Task: estimate the HSE06+D3 result for a sheet of Sr2TeBr2 (R-3m) (2 layers).
Answer: electron affinity χ 2.7 eV

Q: What does OFR2 give for a germanium atom occupying an iridium lattice site (GeIr) in L10 NbIr (1 in 16)?
A: The density of states within about 0.4 eV of the Fermi energy is 0.772 states/eV per atom.

Task: estimate the HSE06 result for BaNiCu2 (R-3m) (remark: doubtful: it includes the strain energy of another functional's geometry).
Answer: heat of formation 0.0 eV/atom

Q: What does SOGGA give for a barium atom occupying a lanthanum lattice site (BaLa) in Rb3LaCl6 (R-3) (1 in 4)?
A: The total magnetic moment per cell is 1.004 μB and the largest atomic spin magnetic moment is 0.094 μB.

Q: What does HSE06 give for Zr3Ti3CoSe2 (P31m)?
A: The density of states within about 0.4 eV of the Fermi energy is 0.511 states/eV per atom.

Task: estimate the rev-vdW-DF2 result for TaTi2SnS8 (P2/m).
Answer: cell volume per atom 20 Å^3/atom

Q: What does SevenNet-l3i5 (machine-learned potential) give for a gold atom occupying a lithium lattice site (AuLi) (next to 4 Li and 4 Ni) in Li2NiIn (F-43m) (1 in 16)?
A: The substitution energy is -0.5 eV.

Q: What does LDA give for Co3Pd2CuSe8 (R3m)?
A: The density of states within about 0.4 eV of the Fermi energy is 0.492 states/eV per atom.

Task: estimate the r²SCAN result for a neutral silicon vacancy defect (VSi) (site 6 of 6) in SnSi3C2Ge2 (Pm) (32-atom cell).
Answer: density of states within about 0.4 eV of the Fermi energy 0.129 states/eV per atom

Q: What does r2SCAN+SOC give for a lanthanum atom occupying a calcium lattice site (LaCa) in Ca2MgCu4Si3 (C222) (1 in 6) (remark: doubtful: it includes the strain energy of another functional's geometry)?
A: The substitution energy is -0.8 eV.

Task: estimate the r²SCAN result for Co4PdNi (11-20) (P-6m2) (5.1 Å film).
Answer: total magnetic moment per atom 1.5 μB per atom

Task: estimate the PBEsol result for O substituting for F in RaMoF6 (R-3m) (1 in 18).
Answer: total magnetic moment per cell 5 μB and largest atomic spin magnetic moment 1.210 μB

Q: What does PBEsol give for a neutral nitrogen vacancy defect (VN) (site 1 of 5) in Ga8N7P (Cm) (32-atom cell, from the pure elements)?
A: The formation enthalpy is 2.7 eV.

Q: What does PBEsol give for Cs2MgPbAs2 (P-4m2)?
A: The calculated energy band gap is 0.0 eV.

Task: estimate the HSE06 result for CaIrGaSn (110) (Cmc2_1) (11.8 Å film) (remark: doubtful).
Answer: density of states within about 0.2 eV of the Fermi energy 0.336 states/eV per atom

Task: estimate the PET-OMat-S (machine-learned potential) result for a bromine atom occupying a tellurium lattice site (BrTe) in Cs2TeI4 (I4/mmm) (1 in 4).
Answer: substitution energy 1.1 eV

Task: estimate the rVV10 result for a sheet of HfVS2Te2.
Answer: density of states within about 0.4 eV of the Fermi energy 0.604 states/eV per atom, spin polarisation in the vicinity of the Fermi level 67.79 % and largest atomic spin magnetic moment 1.337 μB

Task: estimate the HSE06 result for a neutral Nb-on-Ga antisite in Nb2Co2GaBi (I-42d) (24-atom cell).
Answer: calculated widest gap in the density of states around EF 0.536 eV, calculated energy of the lowest unoccupied state relative to the highest occupied state 0.536 eV, total magnetic moment per cell 2 μB and largest atomic spin magnetic moment 0.953 μB

Task: estimate the r²SCAN result for B substituting for C in V4SnC2Se (P-6m2) (1 in 8).
Answer: density of states within about 0.4 eV of the Fermi energy 0.699 states/eV per atom

Task: estimate the MGGAC result for YNi3Ga2 (P6/mmm).
Answer: density of states within about 0.4 eV of the Fermi energy 0.522 states/eV per atom

Task: estimate the PBEsol result for a neutral germanium vacancy defect (VGe) (site 2 of 2) in Y2Ge (P31m) (27-atom cell, Y-rich).
Answer: formation enthalpy 1.1 eV

Task: estimate the LDA result for Li3Al2GaO6 (C2/m).
Answer: reciprocal of the direction-averaged inverse hole effective mass 1.331 m0

Task: estimate the HISS result for the (010) surface of RhAsS (Pca21) (17.3 Å film).
Answer: IP 5.6 eV

Q: What does MACE-MPA-0 (machine-learned potential) give for Ti3VFe4 (P4/mmm)?
A: The bulk elastic modulus is 172 GPa.